| Formula | Symmetry | Case | Method | net μ_spin per cell [μ_B] | Maximum local spin moment [μ_B] |
|---|---|---|---|---|---|
| UV2O6 | P-31m, no. 162 | point defect Nb_V, 25% Nb | r²SCAN | 8 | 1.431 |